{"formula": "tetragonal Ba2Sc2Sb2P (100)", "sg": "I4/mmm", "case": "t_film = 4.9 Å", "xc": "r2SCAN+SOC", "work function [eV]": 2.17}